## GaAlNAs (Pmm2, #25), Ga-site Si, doped with 12.5% silicon
PBE results
density of states within about 0.4 eV of the Fermi level: 0.095 states/eV per atom

## rock-salt ThN
r²SCAN+rVV10 results
density of states within about 0.2 eV of the Fermi level: 0.467 states/eV per atom
mean Fermi velocity: 7.414 10⁵ m/s